First-principles data

1. NaRb2TlF6 (space group R-3), -2.25% biaxial strain in the (0001) plane: r2SCAN meta-GGA lowest ω_opt(Γ) (< 0 if imaginary) -42.92 cm^-1, mean clamped-ion dielectric constant 2.210, polarization-averaged long-wavelength refractive index 1.487, birefringence (ne − no) 0.003